We ran mBJ on BiAsO4 (I41/amd) (remark: doubtful) and found that its directional harmonic mean hole mass ⟨1/m_h*⟩⁻¹ is 0.906 m0.
We ran PBEsol on CsRbAgAs (P2₁/m, #11) (keeping the CsRbAgSb lattice) and found that its directional harmonic mean hole mass ⟨1/m_h*⟩⁻¹ is 1.746 m0.